Task: estimate the r2SCAN result for Al6PN5 in P31m, No. 157.
Answer: electron effective mass 0.31 m_e

Task: estimate the LDA result for CsGe3P3 in Pmc21, No. 26.
Answer: density 4.048 g/cm³, mean distance to the nearest neighbour 2.495 Å, lattice constant a 3.636 Å, lattice constant b 9.594 Å, lattice constant c 10.44 Å and mean distance from the Cs site to its 6 nearest neighbours 3.528 Å

Q: What does PET-MAD-S 1.6 (machine-learned potential) give for Zr3Al3C5 in P63/mmc, No. 194 (+2% biaxial strain in the (0001) plane)?
A: The energy relative to the unstrained cell is 13.61 meV/atom and the mean in-plane stress, positive in tension is 8.671 GPa.

Task: estimate the MACE-MPA-0 (machine-learned potential) result for sulvanite-type copper niobium sulfide in P-43m, No. 215.
Answer: bulk modulus 40 GPa